First-principles data

We ran optB88-vdW on WMo2ReS8 in Imm2 and found that its DOS near EF (about ±0.4 eV) is 0.251 states/eV per atom.
We ran DFT (PBEsol) on a neutral Th vacancy (V_Th) in Al2 Au2 Th1 in P4/nmm (relative to the pure elements, supercell of 30 atoms) and found that its ΔEf is 4.08 eV.